Ruddlesden-Popper Sr5Ti4O13 with 4 Ca for Sr in 2 formula units, lowest arrangement found, stress-free, space group C2221, the ideal Ruddlesden-Popper cell's axes a ≤ b, single domain at 0 K and fixed strain by r2SCAN+rVV10 with PBEsol's Born charges and ε∞ (remark: this method missed its lab check; functionals disagree over twofold along one direction) → lowest principal static permittivity 49.8, middle principal static permittivity 249, highest principal static permittivity 295
(Ga + V)-doped rutile TiO₂ (16-f.u. cell, Ti sites substituted with 1 Ga and 1 V), lowest-energy configuration found, relaxed at zero stress, space group Cm, ideal rutile axes a ≤ b, single domain, clamped, 0 K by PBEsol (remark: the same calculation in r2SCAN+rVV10 missed its lab check; the cell is polar, so this may be a frozen ferroelectric's response; undoped rutile TiO2 comes out much too soft) → lowest principal static permittivity 169, middle principal static permittivity 278, highest principal static permittivity 285
rock-salt MgO co-substituted on the Mg site by 1 B and 1 Li in 16 formula units, single-domain Cm phase, lowest-energy configuration sampled, clamped at its stress-free lattice, 0 K, pseudocubic axes ordered a ≤ b ≤ c by PBEsol (remark: the same calculation in r2SCAN+rVV10 missed its lab check; r2SCAN+rVV10 misses the rise in permittivity seen in real (Be,Mg)O films) → lowest principal static permittivity 9.80, middle principal static permittivity 10.3, highest principal static permittivity 10.9
8-formula-unit SrHfO₃ perovskite supercell with 1 C substituted for Hf, stress-free, space group P1, pseudocubic axes a ≤ b ≤ c, single domain at 0 K and fixed strain by LDA (remark: the same calculation in r2SCAN+rVV10 missed its lab check) → lowest principal static permittivity 21.6, middle principal static permittivity 21.8, highest principal static permittivity 26.7
P-doped anatase TiO₂ (4 P on Ti sites and 1 Ti vacancy per 12 formula units), lowest in energy of the arrangements tried, relaxed to σij = 0, P1 space group, ideal anatase frame with a ≤ b, one domain, fixed-strain response at 0 K by LDA (remark: the same calculation in r2SCAN+rVV10 missed its lab check; the anatase cell is partly reconstructed) → lowest principal static permittivity 15.2, middle principal static permittivity 18.9, highest principal static permittivity 25.2
perovskite SrZrO3 with 1 Cd for Sr in 8 formula units, stress-free, space group Pm, pseudocubic axes a ≤ b ≤ c, single domain at 0 K and fixed strain by r2SCAN+rVV10 with PBEsol's Born charges and ε∞ (remark: this method missed its lab check; the cell is polar, so this may be a frozen ferroelectric's response) → lowest principal static permittivity 32.4, middle principal static permittivity 35.3, highest principal static permittivity 39.1
perovskite BaTiO3 with 4 La for Ba and 4 Al for Ti in 8 formula units, one quasi-random cell, stress-free, space group Cc, pseudocubic axes a ≤ b ≤ c, single domain at 0 K and fixed strain by PBEsol (remark: the same calculation in r2SCAN+rVV10 missed its lab check; a very soft mode makes the permittivity uncertain along one axis) → lowest principal static permittivity 58.9, middle principal static permittivity 68.6, highest principal static permittivity 117
perovskite-type BaTiO₃ in which magnesium replaces 1 of the titanium atoms and lanthanum replaces 2 of the barium atoms in 8 formula units, single-domain Cm phase, lowest-energy configuration sampled, clamped at its stress-free lattice, 0 K, pseudocubic axes ordered a ≤ b ≤ c by r2SCAN+rVV10 with PBEsol's Born charges and ε∞ (remark: this method missed its lab check; functionals disagree on whether it's polar; the cell is polar, so this may be a frozen ferroelectric's response) → lowest principal static permittivity 41.6, middle principal static permittivity 64.9, highest principal static permittivity 306
perovskite CaTiO₃ doped with Bi and K on the Ca site (1 and 1 per 8 formula units, respectively), most stable configuration found, fully relaxed, Pm symmetry, pseudocubic a ≤ b ≤ c, clamped single-domain values at 0 K by PBEsol (remark: the same calculation in r2SCAN+rVV10 missed its lab check; the perovskite cell's tilts and polarity may come from its cation order; a very soft mode makes the permittivity uncertain along one axis; functionals disagree over twofold along one direction; functionals give different space groups; the cell is polar, so this may be a frozen ferroelectric's response; r2SCAN+rVV10 overestimates undoped CaTiO3's permittivity) → lowest principal static permittivity 29.2, middle principal static permittivity 144, highest principal static permittivity 179
S-doped rutile TiO₂ (1 S replacing O in 16 formula units), stress-free, space group Fmm2, the ideal rutile cell's axes a ≤ b, single domain at 0 K and fixed strain by r2SCAN+rVV10 with PBEsol's Born charges and ε∞ (remark: this method missed its lab check; the rutile cell can't hold a distortion that may lower it; the cell is polar, so this may be a frozen ferroelectric's response; undoped rutile TiO2 comes out much too soft) → lowest principal static permittivity 45.0, middle principal static permittivity 361, highest principal static permittivity 391
8-formula-unit SrTiO₃ perovskite supercell with 4 Ba substituted for Sr, one quasi-random cell, (110) film at 0% biaxial strain, space group Cc, pseudocubic axes a ≤ b, single domain at 0 K and fixed strain by r2SCAN+rVV10 with PBEsol's Born charges and ε∞ (remark: this method missed its lab check; functionals disagree over twofold along one direction; for one orientation of the dopants; the cell is polar, so this may be a frozen ferroelectric's response; omits the quantum motion that keeps real SrTiO3 non-polar) → lowest principal static permittivity 58.7, middle principal static permittivity 127, highest principal static permittivity 129
perovskite-type CaTiO₃ in which indium replaces 1 of the titanium atoms and fluorine replaces 1 of the oxygen atoms in 8 formula units, minimum-energy configuration among those sampled, fully optimized, P1 symmetry, a ≤ b ≤ c in pseudocubic notation, monodomain, clamped-cell response at 0 K by LDA (remark: the same calculation in r2SCAN+rVV10 missed its lab check; functionals disagree on how polar it is; the cell is polar, so this may be a frozen ferroelectric's response; r2SCAN+rVV10 overestimates undoped CaTiO3's permittivity) → lowest principal static permittivity 91.8, middle principal static permittivity 104, highest principal static permittivity 218
a (101) superlattice of rutile TiO2 and SiO2, 3 and 1 cation planes in turn, stress-free, space group P21/c, the ideal rutile cell's axes, single domain at 0 K and fixed strain by r2SCAN+rVV10 with PBEsol's Born charges and ε∞ (remark: this method missed its lab check; undoped rutile TiO2 comes out much too soft) → lowest principal static permittivity 81.5, middle principal static permittivity 94.0, highest principal static permittivity 137
anatase-phase TiO₂ in which 1 Nd and 1 Ta replace Ti atoms in a cell of 16 formula units, lowest in energy of the arrangements tried, relaxed to σij = 0, P1 space group, ideal anatase frame with a ≤ b, one domain, fixed-strain response at 0 K by PBEsol (remark: the same calculation in r2SCAN+rVV10 missed its lab check; functionals disagree over twofold along one direction; functionals disagree on whether it's polar; the cell is polar, so this may be a frozen ferroelectric's response) → lowest principal static permittivity 25.5, middle principal static permittivity 44.1, highest principal static permittivity 58.8
(110)-stacked superlattice of perovskite-structured BaTiO₃ and BaZrO₃, 2 and 2 cation planes in turn, stress-free, space group Pma2, pseudocubic axes a ≤ b, single domain at 0 K and fixed strain by LDA (remark: the same calculation in r2SCAN+rVV10 missed its lab check; the cell is polar, so this may be a frozen ferroelectric's response) → lowest principal static permittivity 31.7, middle principal static permittivity 75.4, highest principal static permittivity 87.5
anatase-phase TiO₂ in which 1 La and 1 P replace Ti atoms in a cell of 16 formula units, lowest in energy of the arrangements tried, relaxed to σij = 0, P1 space group, ideal anatase frame with a ≤ b, one domain, fixed-strain response at 0 K by r2SCAN+rVV10 with PBEsol's Born charges and ε∞ (remark: this method missed its lab check; the cell is polar, so this may be a frozen ferroelectric's response) → lowest principal static permittivity 25.3, middle principal static permittivity 40.3, highest principal static permittivity 51.4
rutile TiO₂ supercell (16 formula units) with 1 Pb substituting for Ti and 2 F for O, most stable configuration found, fully relaxed cell, C2 symmetry, parent rutile axes a ≤ b, monodomain response at 0 K and fixed strain by r2SCAN+rVV10 with PBEsol's Born charges and ε∞ (remark: this method missed its lab check; the rutile cell can't hold a distortion that may lower it; the cell is polar, so this may be a frozen ferroelectric's response; undoped rutile TiO2 comes out much too soft) → lowest principal static permittivity 77.2, middle principal static permittivity 197, highest principal static permittivity 247
Ruddlesden-Popper Ba4Ti3O10, (001) film at +2% biaxial strain, space group Fmm2, the ideal Ruddlesden-Popper cell's axes a ≤ b, single domain at 0 K and fixed strain by PBEsol (remark: the same calculation in r2SCAN+rVV10 missed its lab check; the cell is polar, so this may be a frozen ferroelectric's response) → lowest principal static permittivity 25.5, middle principal static permittivity 29.9, highest principal static permittivity 40.1
perovskite BaTiO3 with 2 La for Ba and 2 Ga for Ti in 8 formula units, one quasi-random cell, stress-free, space group Cm, pseudocubic axes a ≤ b ≤ c, single domain at 0 K and fixed strain by LDA (remark: the same calculation in r2SCAN+rVV10 missed its lab check; the cell is polar, so this may be a frozen ferroelectric's response) → lowest principal static permittivity 88.0, middle principal static permittivity 103, highest principal static permittivity 391